With HSE, we obtain for interstitial H in 3C-SiC (F-43m) (3C polytype, charge 0, spin 1/2, about Cs symmetry, nucleus: C with 4 Si at 1.89 Å, 5.11 Å from the atom with the most spin) (remark: this charge is never the stable one; the cell is far too small for this state) a smallest-magnitude principal component of the carbon-13 HFC tensor of 20.0 MHz, a principal ¹³C hyperfine coupling constant of intermediate magnitude of 20.0 MHz, a ¹³C hyperfine tensor eigenvalue with the largest absolute value of 20.2 MHz and a core polarisation term of the ¹³C isotropic HFCC of 0.61 MHz.